Simulation summary

crystal, symmetry, method, result
Nb₄BC₂, Cmcm, DFT-r2SCAN, Nb 4d partial density of states at the Fermi level per eV per Nb atom 0.52; B 2p partial density of states at the Fermi level per eV per B atom 0.078; C 2p partial density of states at the Fermi level per eV per C atom 0.078
Y₂NiIr₄Ga₃, P-4m2, DFT-r2SCAN, plasma energy ħω_p 3.33 eV; square root of the mean-square Fermi velocity 3.76 ×10⁵ m/s; ρ0λ product 18.1 ×10⁻¹⁶ Ω m²; minimum plasma frequency 2.02 eV; max. plasma freq. 3.83 eV; best-axis ρλ 14.2 ×10⁻¹⁶ Ω m²